Calculated properties

Ba4In2Te2Se5 (P4/mbm) / r2SCAN+rVV10 / Ba 5p orbital occupancy per atom: 6.0 / mean energy of the filled barium 5p states measured from the valence band edge: -12.57 eV / In 5s orbital occupancy per atom: 1.0 / mean energy of the filled indium 5s states measured from the valence band edge: -5.92 eV / In 5p orbital occupancy per atom: 1.7 / Te 5s orbital occupancy per atom: 1.8